When the (Be_Ga–In_Ga) defect complex in wurtzite GaN in P63mc, #186 (charge 0, spin 1/2, about C1 symmetry) is calculated with DD-PBE0 on HSE06 geometries, the total spin-up minus spin-down population of the Be atoms is 0.01 electrons, the total spin-up minus spin-down population of the Ga atoms is -0.01 electrons, the total spin-up minus spin-down population of the In atoms is 0.00 electrons and the total spin-up minus spin-down population of the N atoms is 1.01 electrons. When the gas-phase dissociative ionization e⁻ + ScCl3(SMe2) → ScCl3 + Me2S⁺ + 2 e⁻ is calculated with CCSD(T)//ωB97X-D3(BJ) (remark: not checked against measurements), the 0 K thermochemical threshold energy is 10.07 eV. We ran B3LYP-D4/C-PCM on transition state 3 along the aqueous-phase Br2 oxidation pathway of the In-N bond in cluster In(OH)2(H2O)-NH2, representing InN (3 further explicit waters, etchant at 1 mol/L, multistep oxidation; at this point: In-Br forms and In-O breaks) and found that its indium–nitrogen separation along the bond to the leaving group is 2.400 angstrom, its unsigned wavenumber of the imaginary mode is 44 1/cm, its incipient In–Br bond length is 3.233 angstrom and its bond angle between the attacking and departing groups is 68 °. We ran ωB97X-D3(BJ) on the transition state of the gas-phase insertion MoCp2Cl2 + SiF2 → Mo(SiClF2)Cp2Cl (singlet path) (remark: spin-contaminated) and found that its imag. freq. (abs. value) is 495 1/cm, its Hirshfeld partial charge summed over the first reactant's atoms is 0.30 e and its absolute net spin density on the first-reactant fragment is 0.25.